Calculated properties

compound & system & method & remark & result \\
\hline
bare Co(0001) & surface Co atom (bonded to H and 9 Co, and to As of the adsorbate; 0.1 Å above the adsorbate-free surface's top heavy atom) beside reacted AsH3 (split into As (on Co) and 3 × H (on Co)), coverage 1.19 per nm² & PBEsol ΔSCF on r2SCAN+rVV10 geometries & its lab check passed, but had no case like this; other products may be lower; about the mean of a spin-split line & core-level Co 2p3/2 binding-energy shift (relative to the substrate's own line) -0.15 eV \\
adsorbate-free CoSi2(111) cut to expose an intact Si-Co-Si sandwich layer & surface Co atom (bonded to 7 Si, and to Si of the adsorbate; 0.5 Å below the adsorbate-free surface's top heavy atom) beside intact adsorbed SiF2, coverage 0.91 per nm² & r2SCAN ΔSCF on r2SCAN+rVV10 geometries & its lab check passed, but had no case like this & core-level Co 2p3/2 binding-energy shift (relative to the substrate's own line) 0.03 eV; initial-state part of the Co 2p3/2 shift (relative to the substrate's own line) 0.15 eV; final-state (screening) part of the Co 2p3/2 shift (relative to the substrate's own line) -0.12 eV \\